First-principles data

At the r2SCAN level, intermetallic MgTaRhIr in F4̄3m, no. 216 shows an average Bader charge of Mg of 1.61 e, an average Bader charge of Ta of 1.50 e, an average Bader charge of Rh of -1.18 e and an average Bader charge of Ir of -1.93 e.
According to r2SCAN+rVV10, the cesium rubidium beryllium bromide CsRbBeBr₄ in P2₁/m, no. 11 has a ΔHf of -1.73 eV/atom.
At the r2SCAN level, the yttrium magnesium indium sulfide YMgInS₄ in Imma, no. 74 shows a zz component of the Y electric-field-gradient tensor in its principal axis system of 1.06 ×10²¹ V/m², an yttrium electric field gradient (EFG) asymmetry parameter of 0.20, a zz component of the Mg electric-field-gradient tensor in its principal axis system of 0.33 ×10²¹ V/m², a magnesium electric field gradient (EFG) asymmetry parameter of 0.22, a magnitude of e²qQ/h at the Mg site of 1.58 MHz and a highest nuclear quadrupole resonance frequency of magnesium of 0.470 MHz.
According to HSE06, C₁₈H₁₇ClO₂S in P1̄, no. 2 has a calculated bandgap energy of 4.06 eV.
At the r2SCAN level, the yttrium rhodium silicide Y₂Rh₂Si₃ in Cmcm, no. 63 shows a L* (CIELAB colour) of 73, an a* of 4, a CIELAB b* of 1 and a CIELAB chroma of 4.
At the r2SCAN level, intermetallic SrAg₄Zn₂ in I4/mmm, no. 139 shows an elastic stiffness constant C11 of 95.2 GPa, an elastic stiffness constant C12 of 70.9 GPa, an elastic stiffness constant C13 of 46.5 GPa, an elastic stiffness constant C33 of 138 GPa, an elastic stiffness constant C44 of 16.4 GPa and an elastic stiffness constant C66 of 20.1 GPa.
At the r2SCAN+rVV10 level, the thallium mercury protactinium iodide Tl₂HgPaI₆ in R3, no. 146 shows a 6s orbital population per Tl atom (occupied states) of 2.0, a Tl 6s-band center vs. VBM (occupied states) of -4.98 eV, a 6p orbital population per Tl atom (occupied states) of 1.0, a 5d orbital population per Hg atom (occupied states) of 10, a Hg 5d-band center vs. VBM (occupied states) of -5.40 eV and a 6d orbital population per Pa atom (occupied states) of 2.4.
According to r2SCAN+U+rVV10, Fe7Sb10O18Cl8 in P-1 has an electron effective mass me* at 7° from c of 0.79 m_e, a me* (18° from a*) of 3.8 m_e and an electron effective mass at 3° from the normal to the ac plane of 14 m_e.
According to r2SCAN, intermetallic Zr₃Ni₂RhAl₃ in P6̄2m, no. 189 has a L* (CIELAB colour) of 80, an a* of -2, a CIELAB b* of 3 and a CIELAB chroma of 3.
According to r2SCAN+rVV10, Au3Ge2Bi2 in C2/m has a L* (CIELAB colour) of 86, an a* of 1, a CIELAB b* of 5 and a CIELAB chroma of 5.
According to HSE06, the lanthanum beryllium hydride LaBeH₅ in Imm2, no. 44 has a calculated bandgap energy of 0.00 eV.
At the r2SCAN level, Y₂Sc₂Si₂O in I4/mmm, no. 139 shows an optical reflectivity R at 450 nm of 38 %, an optical reflectivity R at 550 nm of 48 %, an optical reflectivity R at 633 nm of 45 % and an optical reflectivity R at 650 nm of 44 %.